Simulation summary

Crystal	Symmetry	Functional	Result
GdAg3Cl6	C2	r2SCAN+rVV10	distance to the convex hull 42 meV per atom; E_coh 3.60 eV/atom; density ρ 4.69 g/cc
Yb7Ni4InGe12	P4/m	r²SCAN	ratio of absorption cross-section to particle volume for a small sphere suspended in water at wavelengths of 400 to 700 nm 13 μm²/μm³; ratio of absorption cross-section to particle volume for a small sphere suspended in water at wavelengths of 700 to 1350 nm 5.4 μm²/μm³
C8H24AsInSi2	P-1	r2SCAN+rVV10	conduction-band effective mass 0.55 m_0
BaAmF₅	C2/c	r²SCAN	largest on-site spin moment (sphere-integrated) 5.46 Bohr magnetons
Ba₂Pt₂In₃	C2/m	r²SCAN	reflectance (λ = 450 nm) 45 %; reflectance (λ = 550 nm) 52 %; reflectance (λ = 633 nm) 57 %; reflectance (λ = 650 nm) 57 %
BaCe₂Se₃	P3̄m1	r2SCAN+rVV10	formation energy per atom -2.20 eV/atom
Pd₉Al₂Sn	P4/mmm	r²SCAN	formation energy per atom -0.56 eV/atom
C22H28Ag2N4O10S2	P-1	r2SCAN + spin-orbit coupling	VB spin splitting 0.00 meV; coefficient α of the SOC-induced valence-band spin splitting 0.00 eV Å; conduction-band spin splitting Δ_c 0.00 meV; k-linear conduction-band spin-splitting coefficient 0.00 eV Å
Rb₃BaZn₂F₉	P3̄m1	r²SCAN	valence-band separation E_v1 − E_v2 0.00 eV
LaAu₁₁Al	C2/m	r²SCAN	unscreened Drude plasma frequency ħω_p 4.41 eV; smallest principal Drude plasma energy ħω_p 3.71 eV; localized surface plasmon resonance quality factor −ε_1/ε_2 at 633 nm 0.70; solar absorptance of an opaque sample 32 %; luminous transmittance of a 10 nm thick film 31 %; spectral extent of optical hyperbolicity 0.00 eV
CsCeCuS₃	Cmcm	r2SCAN+rVV10 shifted to the HSE06 gap	refractive index along the a axis at 589 nm 3.27; index of refraction along b at a wavelength of 589 nm 2.40; refractive index for 589 nm light polarised parallel to the c-axis 3.48
Sr₃Ga₁₀GeO₂₀	C2/m	r²SCAN	mean Bader atomic volume of strontium 18.2 Å^3; mean Bader atomic volume of gallium 8.4 Å^3; mean Bader atomic volume of germanium 6.1 Å^3; mean Bader atomic volume of oxygen 14.5 Å^3
Ba₂SrI₆	P6̄2m	r2SCAN+rVV10	formation energy per atom -2.05 eV/atom
TiPdSb	Pnma	r²SCAN	DOS at E_F 0.39 per eV per atom
HfAuSi	C2/m	r²SCAN	Hf 5d PDOS at E_F (states/eV/Hf atom) 0.67; Au 5d PDOS at E_F (states/eV/Au atom) 0.094; Si 3p PDOS at E_F (states/eV/Si atom) 0.11
BaMgPd	Pnma	r²SCAN	Bader partial charge averaged over Ba sites 1.09 e; Bader partial charge averaged over Mg sites 1.14 e; Bader partial charge averaged over Pd sites -2.23 e